When Rh thermal ALD on Rh(111) with an (EtCp)Rh(cod)–O<sub>2</sub> pulse sequence (doses: 10 Pa for 2 s then 100 Pa for 10 s, with 5 s purges, cod: 1,5-cyclooctadiene) is calculated with a mean-field microkinetic model on optB88-vdW//rev-vdW-DF2 (worse than guessing on published processes) (remark: this model missed its lab check; depends on steps whose barriers are unknown; the model has no sink for the precursor's carbon, so any that stays limits growth; no sign that the precursor is stable), the highest temperature of the ALD window (scanned from 50 to 400 °C) is 400 °C.

When the Ru(acac)3/N<sub>2</sub>H<sub>4</sub> thermal ALD process for Ru on Ru(0001) (doses: 10 Pa for 2 s then 100 Pa for 10 s, with 5 s purges, acac: acetylacetonate) is calculated with a mean-field microkinetic model on optB88-vdW//rev-vdW-DF2 (worse than guessing on published processes) (remark: this model missed its lab check; the model has no sink for the precursor's carbon, so any that stays limits growth; no sign that the precursor is stable), the highest temperature of the ALD window (scanned from 50 to 400 °C) is 400 °C.

When thermal ALD of Ir on Ir(111) from IrH(CO)4, then O2, then H2 (doses: 10 Pa for 2 s then 100 Pa for 10 s then 100 Pa for 10 s, with 5 s purges) is calculated with a mean-field microkinetic model on rev-vdW-DF2 (worse than guessing on published processes) (remark: this model missed its lab check; the model has no sink for the precursor's carbon, so any that stays limits growth; no sign that the precursor is stable; the film may be impure), the highest temperature of the ALD window (scanned from 50 to 400 °C) is 75 °C.

When thermal atomic layer deposition of Mo on the (321) face of molybdenum from bis(cyclopentadienyl)molybdenum(IV) dihydride and then HCOOH (doses: 10 Pa for 2 s then 100 Pa for 10 s, with 5 s purges) is calculated with a mean-field microkinetic model on r²SCAN+rVV10//rev-vdW-DF2 (worse than guessing on published processes) (remark: this model missed its lab check; every site acts as a step edge in the model; the precursor already loosens a ligand as it lands; the model has no sink for the precursor's carbon, so any that stays limits growth; no sign that the precursor is stable; saturation is unsure, as dense layers rebuild the surface), the highest temperature of the ALD window (scanned from 50 to 400 °C) is 400 °C.